| formula | symmetry | method | result | experiment |
|---|---|---|---|---|
| ReB4 (rhenium tetraboride) | P63/mmc | MS2 | bulk modulus B 330 GPa | - |
| chromium germanium carbide MAX phase | - | BEEF-vdW | rigidity modulus μ of the isotropic aggregate 89.2 GPa; tensile modulus (isotropic) 228 GPa; isotropic transverse contraction ratio 0.277; elastic stiffness constant C11 272 GPa; elastic stiffness constant C12 122 GPa; elastic stiffness constant C13 109 GPa | shear modulus = 80 GPa (211 MAX phase), Young's modulus = 245 GPa, Poisson's ratio = 0.29 (211 MAX phase) |
| rock-salt calcium selenide | Fm-3m | r2SCAN+D3 | ΔEf -2.37 eV/atom | formation enthalpy = -368.2 kJ/mol (B1, 298.15 K) |
| cubic barium titanate | Pm-3m | optB86b-vdW | bulk modulus B 174 GPa | bulk modulus = 200 GPa (cubic perovskite) |